DFT results

According to HSE06, fluorine incorporated in place of oxygen in an amorphous Ga-Zn-O network (Ga-to-Zn ratio of 1 to 2) (EF = E_CBM, μ referenced to ½F₂ and ½O₂) (remark: a learned potential made the glass; not checked against measurements) has a std. dev. of formation energy over sites, q = +1 of 0.31 eV. According to r2SCAN, one H atom captured in an O vacancy in a-GaSnZnO_x (Ga:Sn:Zn = 1:2:4) (EF = E_CBM, μ referenced to ½O₂ and ½H₂) (remark: a learned potential made the glass; not checked against measurements) has a std. dev. of formation energy over sites, q = +1 of 0.36 eV. At the HSE06 level, Cl on O's site in amorphous In-Ga-Zn oxide (In:Ga:Zn = 2:3:1) (Fermi level at the conduction band minimum, against ½Cl2 and ½O2) (remark: a learned potential made the glass; not checked against measurements) shows a std. dev. of formation energy over sites, q = +1 of 0.35 eV.